First-principles data

Calculations on Cs2BaZn3F12 in R-3m with r2SCAN yield a field gradient Vzz (Cs) of -3.97 ×10²¹ V/m², a field gradient's asymmetry (Cs) of 0.00, a quadrupole coupling size (Cs) of 0.329 MHz, a highest NQR line (Cs) of 0.071 MHz, a field gradient Vzz (Ba) of 8.00 ×10²¹ V/m² and a field gradient's asymmetry (Ba) of 0.00.

Calculations on La2Ni9Si in Cmmm with r2SCAN yield a field gradient Vzz (La) of 7.32 ×10²¹ V/m², a field gradient's asymmetry (La) of 0.44, a quadrupole coupling size (La) of 36.4 MHz, a highest NQR line (La) of 7.65 MHz, a field gradient Vzz (Si) of 1.66 ×10²¹ V/m² and a field gradient's asymmetry (Si) of 0.20.